Simulation summary

r2SCAN predicts that GaAlF6 (10-10) in #155 has a surface energy γ of 0.97 J/m².
r2SCAN gives PbLaBi3Nb2O11Te (114) in #11 a surface energy γ of 0.72 J/m².
r²SCAN+U gives the (01-12) surface of Bi2FeGaO6 in R3 a surface energy γ of 0.76 J/m².
r2SCAN gives CuB3SeS3 (001) in #12 a surface energy γ of 0.51 J/m².
r²SCAN+rVV10 predicts that alpha-mercury diiodide (111) has a surface energy γ of 0.22 J/m².
r2SCAN predicts that the (111) surface of FeIr5 in Cmmm has a surface energy γ of 2.78 J/m².
r2SCAN gives Sr2ZrO4 (010) in #61 a surface energy γ of 1.01 J/m².
r2SCAN predicts that NbW3 (221) in #223 has a surface energy γ of 3.30 J/m².
r2SCAN predicts that sodium hafnate (10-1) in #12 has a surface energy γ of 0.86 J/m².
r²SCAN+rVV10 predicts that Cs2Rb2Te3S3 (100) in #1 has a surface energy γ of 0.26 J/m².
r2SCAN gives niobium monoselenide (10-11) in #166 (remark: perhaps lowered by a distortion) a surface energy γ of 0.70 J/m².
r2SCAN gives the (101) facet of Bi2O2(SO4) in #15 a surface energy γ of 0.47 J/m².